Simulation summary

## interstitial O near the interface of amorphous ZrO2 on amorphous Al2O3, 1.2 Å into the amorphous Al2O3 from interface 2, bonded to 1 Al + 1 O + 1 Zr at charge 0, bonded to 2 Al + 1 Zr at charge -2
TASK results
remark: one site in one model; the defect moves or rebonds away from this site; not converged with the cell's size; its depth differs with its charge; the same calculation in HSE06 missed its lab check
transition level above valence band of amorphous ZrO2 (0/-2): 1.45 eV

## clean m-HfO2(-111), surface Hf atom (bonded to 6 O, and to O of the adsorbate; 1.3 Å below the adsorbate-free surface's top heavy atom) beside intact adsorbed H2O2, θ = 0.76 nm⁻²
r2SCAN+rVV10 results
remark: at best metastable, as a reacted form is lower
shortest bond length Hf-O: 2.08 Å
longest bond length Hf-O: 2.19 Å
bond length Hf-O (to the adsorbate): 2.22 Å

## α-cristobalite SiO2(101) with 4.9 single silanols per nm², surface O atom (bonded to H and Si, and to Al of the adsorbate; 0.2 Å above the adsorbate-free surface's top heavy atom) beside intact adsorbed Al(tBu)3, coverage 0.61 per nm²
PBEsol ΔSCF on r2SCAN+rVV10 geometries results
remark: its lab check passed, but had no case like this
core-level O 1s binding energy (from the vacuum level of the adsorbate-free surface, calibrated to one measured line): 539.16 eV
core-level O 1s binding-energy shift (relative to the substrate's own line): 1.22 eV

## clean InP(110), etch step *InBr + Br2(g) → *InBr-Br + Br (on 1 P), where Br is shared with In (Br2 splitting its Br-Br bond; once the site has reacted with 1 Br2), 1.47 nm² surface cell
ωB97M-V//r2SCAN+rVV10 results
remark: not checked against measurements
adsorption energy before reaction (negative if bound): -0.66 eV
reaction energy (from the separated reactants to the product): -1.85 eV

## SiH3SiH2 on CoSi2(111) with Si termination and an Co precoverage of 5.4 per nm², surface cell area 1.12 nm²
RPBE//rev-vdW-DF2 results
remark: the same calculation in rev-vdW-DF2 missed its lab check on clean surfaces
formation energy (against SiH4(g) and H2(g)): -2.06 eV

## amorphous Ga-Zn-O with Ga:Zn = 2:1, Zn atom (bonded to 5 O at 1.97 to 2.23 Å), quenched structure 3, no defects
HSE06 on r2SCAN geometries results
remark: such values missed their lab check; a learned potential made the glass
quadrupole coupling C_Q of ⁶⁷Zn: -13.2 MHz

## clean Cu2O(111), surface Cu atom (bonded to O; 2.8 Å below the adsorbate-free surface's top heavy atom) beside reacted Si2Cl6 (split into Cl4Si2 (on Cu and O) and 2 × Cl (on Cu)), θ = 0.81 nm⁻²
PBEsol ΔSCF on r2SCAN+rVV10 geometries results
remark: its lab check passed, but had no case like this; another termination may be more stable; the surface is metastable, as it has a lower form; its calibration, in a metal, may not carry over; other products may be lower; less sure, as electrons probably drifted into a level that the hole pulls down; less sure for a transition metal in a compound
core-level Cu 2p3/2 binding energy (from the vacuum level of the adsorbate-free surface, calibrated to one measured line): 937.27 eV

## splitting of the germanium model compound Ge(GeH3)(OH)2-GeH3 at the Ge-Ge bond by the HF2⁻ anion in water, 3 additional explicit H₂O, etchant at 1 mol L⁻¹, alternative pathway (associative) rather than the lowest found
r2SCAN-D4/SMD//B3LYP-D4 results
remark: this method missed its lab check; ωB97M-V's barriers for Ge and SiGe are far above those from measured etch rates
Gibbs energy barrier at 25 °C (largest rise from the reactants or any minimum reached first): 109.4 kJ/mol